First-principles data

* TlSmGeBr6 in No. 149: r²SCAN+rVV10 me* (DOS) 4.3 mₑ, effective density of states for electrons at room temperature 2.2e+20 cm^-3, energy difference between the first and second conduction bands 0.07 eV, effective mass of a hole (m*h) 1.5 mₑ, valence-band density-of-states effective mass 1.5 mₑ, effective density of states in the valence band at room temperature 4.8e+19 cm^-3
* Hf2RuPt5 in Pbam: DFT (r2SCAN) imaginary part of the dielectric constant due to interband transitions at 3 eV 30, imaginary part of the dielectric constant due to interband transitions at 5 eV 12
* VTe5 in Cmcm: r²SCAN+rVV10 V 3d contribution to N(EF) in states per eV per V atom 0.13, Te 5s contribution to N(EF) in states per eV per Te atom 0.006, Te 5p contribution to N(EF) in states per eV per Te atom 0.10
* Fe2RhO in No. 156: DFT (r2SCAN) Fermi-level density of states 0.68 per eV per atom
* Ti2CrRu in No. 123: DFT (r2SCAN) Ti 3d contribution to N(EF) in states per eV per Ti atom 0.79, Cr 3d contribution to N(EF) in states per eV per Cr atom 1.32, Ru 4d contribution to N(EF) in states per eV per Ru atom 0.23
* Na4SnGe2S6 in No. 5: DFT (r2SCAN) me* (DOS) 1.3 mₑ, effective density of states for electrons at room temperature 3.6e+19 cm^-3, energy difference between the first and second conduction bands 0.55 eV, effective mass of a hole (m*h) 2.8 mₑ, valence-band density-of-states effective mass 6.7 mₑ, effective density of states in the valence band at room temperature 4.3e+20 cm^-3
* Au8GaAl2 in No. 12: DFT (r2SCAN) E_f -0.2 eV per atom
* BaYNiTe3 in No. 12: r²SCAN+rVV10 tellurium 5s band centre (filled states only, Fermi level at zero) -11.32 eV, Te 5p orbital occupancy per atom 4.9, tellurium 5p band centre (filled states only, Fermi level at zero) -3.00 eV
* Ba2GaAmSe5 in No. 2: r²SCAN+rVV10 E_f -1.8 eV per atom
* FePt12Al3 in No. 123: DFT (r2SCAN) average Bader charge of Fe 1.05 e, average Bader charge of Pt -0.63 e, average Bader charge of Al 2.17 e
* Zr10Ga6C in P-31m: DFT (r2SCAN) optical absorption per unit volume of a small spherical particle in water between 400 and 700 nm 16 μm²/μm³, optical absorption per unit volume of a small spherical particle in water between 700 and 1350 nm 5.8 μm²/μm³
* CsNi2S3 in P-3m1: r²SCAN with spin–orbit coupling r2SCAN+SOC band gap 0.72 eV
* Zr4FeZn in No. 124: DFT (r2SCAN) Drude plasma frequency 1.98 eV, rms Fermi velocity ⟨v_F²⟩^(1/2) 1.67 ×10⁵ m/s, product of electrical resistivity ρ and carrier mean free path λ 24.4 ×10⁻¹⁶ Ω m², minimum unscreened plasma frequency 1.86 eV, largest principal plasma frequency 2.20 eV, ρλ product along the best axis 19.1 ×10⁻¹⁶ Ω m²
* barium chromate(V) in No. 9: r²SCAN+U average volume of barium atoms by Bader partitioning 22.9 Å³, average volume of chromium atoms by Bader partitioning 7.5 Å³, average volume of oxygen atoms by Bader partitioning 15.0 Å³
* Mg5Au2Ga in No. 55: DFT (r2SCAN) ρλ along the worst axis 19.8 ×10⁻¹⁶ Ω m²
* Pd8InGe2 in No. 71: DFT (r2SCAN) ε1 at 633 nm -8.6, imaginary dielectric function ε2(633 nm) 21